Computed values

r²SCAN gives ScAuGe (space group P-62m) a crystal density of 9.55 g/cm^3, a signed distance to the hull of all other phases (positive above) of 17 meV per atom, an E_coh of 4.55 eV atom⁻¹ and a N(E_F) of 0.17 per eV per atom.
r²SCAN predicts that NaReO₄ (space group I4₁/a) has a crystal density of 5.49 g/cm^3, a signed distance to the hull of all other phases (positive above) of -191 meV per atom and an E_coh of 5.31 eV atom⁻¹. When NaReO4 (I41/a) is measured, the density is 5.24 g/cm³.
r²SCAN predicts that YReB₂ (space group Pnma) has a crystal density of 9.75 g/cm^3, a signed distance to the hull of all other phases (positive above) of -10 meV per atom, an E_coh of 6.59 eV atom⁻¹ and a N(E_F) of 0.12 per eV per atom.
r²SCAN gives YCu4Hg (space group F-43m) a formation energy of -0.25 eV atom⁻¹.
r²SCAN predicts that Rb₂RhH₅ (space group Fmm2) has a formation energy of -0.24 eV atom⁻¹.
HSEsol gives K₅NaS₃ (space group Amm2) a mean atomic volume of 27.7 Å³/atom.
r²SCAN predicts that ZrCoGaAl₄ (space group P4/mmm) has a crystal density of 4.91 g/cm^3, an E_coh of 4.44 eV atom⁻¹ and a N(E_F) of 0.275 per eV per atom.
r2SCAN+rVV10 gives CuTiBr₆ (space group P-42₁m) (remark: the magnetic order is undecided) a magnetic moment per atom of 0.12 μ_B/atom.
r²SCAN predicts that RbAg₂NbS₄ (space group P-1) has a mean atomic volume of 26.9 Å³/atom.
r²SCAN gives CsMn2AsPo (space group I4mm) a maximum atomic magnetic moment μ_max of 4.12 μ_B, a magnetisation μ_0M of 0.00 T and an energy of the lowest non-ferromagnetic order relative to the ferromagnetic state of -313 meV per magnetic atom.
r²SCAN gives CaMn₂SbN (space group Cmcm) a mean atomic volume of 18.3 Å³/atom.
r²SCAN predicts that Pd2Sb (space group Pnma) has a formation energy of -0.39 eV atom⁻¹.